Simulation summary

[r2SCAN] Ca₂Cu₄Si₃Zn [P-4m2]: modulus of elasticity in shear = 45.7 GPa, Young's modulus E = 118 GPa, Poisson ratio = 0.29, density = 4.95 g/cm3, bulk modulus = 94.6 GPa, elastic anisotropy (universal index) = 0.58